{"formula": "CuPd2F11", "sg": "Ibam", "xc": "r2SCAN+rVV10", "Cu local moment [μB]": 0.57, "Pd local moment [μB]": -0.13}
{"formula": "orthorhombic La7VO7Se5", "sg": "Cmcm", "xc": "r2SCAN meta-GGA", "V local moment [μB]": 1.51}